1. ScNi4Au intermetallic (F-43m, #216): DFT-r2SCAN phonon cutoff frequency 353 cm⁻¹, mean phonon frequency 179 cm⁻¹, equivalent Debye temperature for the first phonon frequency moment 343 K, max. phononic bandgap width 11 cm⁻¹, energy of zero-point lattice vibrations 33.2 meV atom⁻¹, specific heat capacity at constant volume c_V (T = 298 K) 0.293 J/g·K
2. P2Se6Sn2 (P21/c, #14): r2SCAN+rVV10 phonon cutoff frequency 477 cm⁻¹, mean phonon frequency 165 cm⁻¹, equivalent Debye temperature for the first phonon frequency moment 317 K, max. phononic bandgap width 122 cm⁻¹, energy of zero-point lattice vibrations 30.8 meV atom⁻¹, specific heat capacity at constant volume c_V (T = 298 K) 0.298 J/g·K
3. SmAsO4 (I41/a): DFT-r2SCAN phonon cutoff frequency 891 cm⁻¹, maximum longitudinal phonon frequency at the Gamma point 891 cm⁻¹, mean phonon frequency 392 cm⁻¹, equivalent Debye temperature for the first phonon frequency moment 753 K, max. phononic bandgap width 221 cm⁻¹, energy of zero-point lattice vibrations 73.0 meV atom⁻¹
4. CaY4S7 (calcium yttrium sulfide) (Cm, #8): DFT-r2SCAN phonon cutoff frequency 363 cm⁻¹, maximum longitudinal phonon frequency at the Gamma point 363 cm⁻¹, mean phonon frequency 195 cm⁻¹, equivalent Debye temperature for the first phonon frequency moment 374 K, max. phononic bandgap width 0 cm⁻¹, energy of zero-point lattice vibrations 36.3 meV atom⁻¹
5. AsGeTe (Pnna, #52): r2SCAN+rVV10 phonon cutoff frequency 286 cm⁻¹, maximum longitudinal phonon frequency at the Gamma point 286 cm⁻¹, mean phonon frequency 148 cm⁻¹, equivalent Debye temperature for the first phonon frequency moment 283 K, max. phononic bandgap width 31 cm⁻¹, energy of zero-point lattice vibrations 27.4 meV atom⁻¹
6. Sr2FeO3F (P4/nmm): r2SCAN+U phonon cutoff frequency 710 cm⁻¹, maximum longitudinal phonon frequency at the Gamma point 663 cm⁻¹
7. BaLaCuTe3 (barium lanthanum copper telluride) (P21/m, #11): r2SCAN+rVV10 phonon cutoff frequency 170 cm⁻¹, maximum longitudinal phonon frequency at the Gamma point 170 cm⁻¹, mean phonon frequency 94 cm⁻¹, equivalent Debye temperature for the first phonon frequency moment 180 K, max. phononic bandgap width 0 cm⁻¹, energy of zero-point lattice vibrations 17.4 meV atom⁻¹
8. H2MgO8S2 (P21/c, #14): DFT-r2SCAN phonon cutoff frequency 3358 cm⁻¹, maximum longitudinal phonon frequency at the Gamma point 3358 cm⁻¹, mean phonon frequency 701 cm⁻¹, equivalent Debye temperature for the first phonon frequency moment 1344 K, max. phononic bandgap width 1905 cm⁻¹, energy of zero-point lattice vibrations 130.3 meV atom⁻¹
9. CrFO4P (C2/c, #15): r2SCAN+U (remark: may be too low, without LO-TO splitting) phonon cutoff frequency 1088 cm⁻¹
10. SnSO4 (P-1): r2SCAN+rVV10 phonon cutoff frequency 1230 cm⁻¹, maximum longitudinal phonon frequency at the Gamma point 1230 cm⁻¹, mean phonon frequency 454 cm⁻¹, equivalent Debye temperature for the first phonon frequency moment 870 K, max. phononic bandgap width 319 cm⁻¹, energy of zero-point lattice vibrations 84.3 meV atom⁻¹
11. Cs2PtH4 (cesium platinum hydride) (P42/mnm, #136): DFT-r2SCAN phonon cutoff frequency 2069 cm⁻¹, mean phonon frequency 635 cm⁻¹, equivalent Debye temperature for the first phonon frequency moment 1218 K, max. phononic bandgap width 774 cm⁻¹, energy of zero-point lattice vibrations 118.1 meV atom⁻¹, specific heat capacity at constant volume c_V (T = 298 K) 0.227 J/g·K
12. Ca3O18Sc2Se6 (R-3c, #167): DFT-r2SCAN phonon cutoff frequency 869 cm⁻¹, maximum longitudinal phonon frequency at the Gamma point 869 cm⁻¹, mean phonon frequency 356 cm⁻¹, equivalent Debye temperature for the first phonon frequency moment 683 K, max. phononic bandgap width 93 cm⁻¹, energy of zero-point lattice vibrations 66.2 meV atom⁻¹
13. CsLuW2O8 (cesium lutetium tungsten oxide) (P2/c, #13): DFT-r2SCAN phonon cutoff frequency 981 cm⁻¹, mean phonon frequency 358 cm⁻¹, equivalent Debye temperature for the first phonon frequency moment 688 K, max. phononic bandgap width 74 cm⁻¹, energy of zero-point lattice vibrations 66.7 meV atom⁻¹, specific heat capacity at constant volume c_V (T = 298 K) 0.282 J/g·K
14. Ca3Si9B36C (R3m): DFT-r2SCAN phonon cutoff frequency 1060 cm⁻¹, mean phonon frequency 611 cm⁻¹, equivalent Debye temperature for the first phonon frequency moment 1173 K, max. phononic bandgap width 29 cm⁻¹, energy of zero-point lattice vibrations 113.7 meV atom⁻¹, specific heat capacity at constant volume c_V (T = 298 K) 0.826 J/g·K
15. NASICON-type CaO24P6Zr4: DFT-r2SCAN phonon cutoff frequency 1252 cm⁻¹, maximum longitudinal phonon frequency at the Gamma point 1252 cm⁻¹, mean phonon frequency 487 cm⁻¹, equivalent Debye temperature for the first phonon frequency moment 934 K, max. phononic bandgap width 303 cm⁻¹, energy of zero-point lattice vibrations 90.5 meV atom⁻¹
16. BaCa4Co2N4 (barium calcium cobalt nitride) (P4/ncc, #130): DFT-r2SCAN phonon cutoff frequency 753 cm⁻¹, maximum longitudinal phonon frequency at the Gamma point 753 cm⁻¹, mean phonon frequency 269 cm⁻¹, equivalent Debye temperature for the first phonon frequency moment 516 K, max. phononic bandgap width 254 cm⁻¹, energy of zero-point lattice vibrations 50.0 meV atom⁻¹
17. ordered Ba0.5Ca0.5ScF5 (I4/mmm, #139): DFT-r2SCAN phonon cutoff frequency 601 cm⁻¹, maximum longitudinal phonon frequency at the Gamma point 601 cm⁻¹, mean phonon frequency 274 cm⁻¹, equivalent Debye temperature for the first phonon frequency moment 526 K, max. phononic bandgap width 0 cm⁻¹, energy of zero-point lattice vibrations 51.0 meV atom⁻¹
18. ordered AlSb0.5P0.5 (I-42d, #122): r2SCAN+rVV10 phonon cutoff frequency 452 cm⁻¹, maximum longitudinal phonon frequency at the Gamma point 452 cm⁻¹, mean phonon frequency 251 cm⁻¹, equivalent Debye temperature for the first phonon frequency moment 482 K, max. phononic bandgap width 33 cm⁻¹, energy of zero-point lattice vibrations 46.7 meV atom⁻¹
19. ScInSe2 (scandium indium selenide) (R3m, #160): r2SCAN+rVV10 (remark: has imaginary modes; may be too low, without LO-TO splitting) phonon cutoff frequency 301 cm⁻¹
20. VMo3 intermetallic (Fm-3m, #225): DFT-r2SCAN phonon cutoff frequency 297 cm⁻¹, mean phonon frequency 213 cm⁻¹, equivalent Debye temperature for the first phonon frequency moment 409 K, max. phononic bandgap width 0 cm⁻¹, energy of zero-point lattice vibrations 39.7 meV atom⁻¹, specific heat capacity at constant volume c_V (T = 298 K) 0.269 J/g·K
21. WNi4 (I4/m): DFT-r2SCAN phonon cutoff frequency 286 cm⁻¹, mean phonon frequency 198 cm⁻¹, equivalent Debye temperature for the first phonon frequency moment 379 K, max. phononic bandgap width 0 cm⁻¹, energy of zero-point lattice vibrations 36.8 meV atom⁻¹, specific heat capacity at constant volume c_V (T = 298 K) 0.275 J/g·K
22. Pb2Ge(SeO3)4 (P21/c): DFT-r2SCAN phonon cutoff frequency 833 cm⁻¹, mean phonon frequency 348 cm⁻¹, equivalent Debye temperature for the first phonon frequency moment 667 K, max. phononic bandgap width 41 cm⁻¹, energy of zero-point lattice vibrations 64.7 meV atom⁻¹, specific heat capacity at constant volume c_V (T = 298 K) 0.365 J/g·K
23. GaAlCr2O6 (R3): r2SCAN+U phonon cutoff frequency 736 cm⁻¹, maximum longitudinal phonon frequency at the Gamma point 734 cm⁻¹, mean phonon frequency 435 cm⁻¹, equivalent Debye temperature for the first phonon frequency moment 834 K, max. phononic bandgap width 0 cm⁻¹, energy of zero-point lattice vibrations 80.9 meV atom⁻¹
24. In4S9Sb2 (P-3c1, #165): DFT-r2SCAN phonon cutoff frequency 318 cm⁻¹, mean phonon frequency 167 cm⁻¹, equivalent Debye temperature for the first phonon frequency moment 321 K, max. phononic bandgap width 0 cm⁻¹, energy of zero-point lattice vibrations 31.1 meV atom⁻¹, specific heat capacity at constant volume c_V (T = 298 K) 0.353 J/g·K
25. Cs2PtC2 (P-3m1): DFT-r2SCAN phonon cutoff frequency 1844 cm⁻¹, mean phonon frequency 298 cm⁻¹, equivalent Debye temperature for the first phonon frequency moment 572 K, max. phononic bandgap width 1157 cm⁻¹, energy of zero-point lattice vibrations 55.4 meV atom⁻¹, specific heat capacity at constant volume c_V (T = 298 K) 0.214 J/g·K
26. alpha-Ge2Mo: DFT-r2SCAN (remark: may be too low, without LO-TO splitting) phonon cutoff frequency 316 cm⁻¹
27. B4Ho2NiO10 (P21/c, #14): r2SCAN+U phonon cutoff frequency 1322 cm⁻¹, maximum longitudinal phonon frequency at the Gamma point 1308 cm⁻¹, mean phonon frequency 555 cm⁻¹, equivalent Debye temperature for the first phonon frequency moment 1065 K, max. phononic bandgap width 34 cm⁻¹, energy of zero-point lattice vibrations 103.3 meV atom⁻¹
28. CoInGaO4 (Imma): r2SCAN+U phonon cutoff frequency 687 cm⁻¹, mean phonon frequency 345 cm⁻¹, equivalent Debye temperature for the first phonon frequency moment 662 K, max. phononic bandgap width 17 cm⁻¹, energy of zero-point lattice vibrations 64.2 meV atom⁻¹, specific heat capacity at constant volume c_V (T = 298 K) 0.442 J/g·K
29. Mg2MoO7Se (P21, #4): DFT-r2SCAN phonon cutoff frequency 984 cm⁻¹, maximum longitudinal phonon frequency at the Gamma point 984 cm⁻¹, mean phonon frequency 391 cm⁻¹, equivalent Debye temperature for the first phonon frequency moment 750 K, max. phononic bandgap width 110 cm⁻¹, energy of zero-point lattice vibrations 72.7 meV atom⁻¹
30. Hf5ZnSb3 (hafnium zinc antimonide) (P63/mcm, #193): DFT-r2SCAN phonon cutoff frequency 219 cm⁻¹, mean phonon frequency 132 cm⁻¹, equivalent Debye temperature for the first phonon frequency moment 254 K, max. phononic bandgap width 0 cm⁻¹, energy of zero-point lattice vibrations 24.6 meV atom⁻¹, specific heat capacity at constant volume c_V (T = 298 K) 0.163 J/g·K
31. Zr2Se3S (Pmn21): r2SCAN+rVV10 phonon cutoff frequency 311 cm⁻¹, mean phonon frequency 165 cm⁻¹, equivalent Debye temperature for the first phonon frequency moment 317 K, max. phononic bandgap width 0 cm⁻¹, energy of zero-point lattice vibrations 30.8 meV atom⁻¹, specific heat capacity at constant volume c_V (T = 298 K) 0.312 J/g·K
32. AlZr3N2 (aluminum zirconium nitride) (P63/mmc, #194): DFT-r2SCAN phonon cutoff frequency 520 cm⁻¹, mean phonon frequency 293 cm⁻¹, equivalent Debye temperature for the first phonon frequency moment 562 K, max. phononic bandgap width 112 cm⁻¹, energy of zero-point lattice vibrations 54.5 meV atom⁻¹, specific heat capacity at constant volume c_V (T = 298 K) 0.378 J/g·K